Simulation summary

RPBE//r2SCAN+rVV10 gives the etch step (*Ge)2(*GeH)SiH + H(g) → (*Ge)2SiH2 + *GeH• (H• breaking the Si-Ge dimer bond, from the Si side) on Si₀.₅Ge₀.₅(100) 2×1 with a single H bonded to each dimer atom (initial Si site coordination: 1 H at 1.49 Å + 3 Ge at 2.38/2.39/2.44 Å, A_cell = 1.22 nm²) (remark: not checked against measurements; one random arrangement of the alloy) an energy of the product relative to the separated reactants of -1.28 eV. r2SCAN gives aluminium [Fm3̄m, no. 225] (pulled along [100] under a steady isostatic pressure of 4 GPa, otherwise free to deform, stress and strain zeroed after pressurization) (remark: past the first instability in r2SCAN) a dilatation at 20% applied strain in tension of 11.2 %, a dilatation at 22.5% applied strain in tension of 13.0 %, a dilatation at 25% applied strain in tension of 14.9 %, a dilatation at 27.5% applied strain in tension of 16.8 %, a dilatation at 30% applied strain in tension of 18.6 % and a dilatation at 32.5% applied strain in tension of 20.5 %. HSE06 predicts that P_S + V_S (same atomic plane) in a free-standing 2H-MoS₂ ML (remark: may be a broken-symmetry spin state; such sites, shapes and spins missed their lab check) has a total magnetic moment (spin only) in charge state +1 of 0.0 Bohr magnetons. HISS predicts that an N vacancy near the interface of SiO2 on Si3N4 (1.8 Å into the amorphous Si3N4 from interface 1, at a site bonded to 3 Si) (remark: one site in one model; shallow levels aren't counted; the defect moves or rebonds away from this site) has a lowest-formation-energy charge state with the Fermi level at the valence band edge of amorphous Si₃N₄ of 1 e and a stable charge state with the Fermi level at the conduction band minimum of a-Si₃N₄ of -1 e.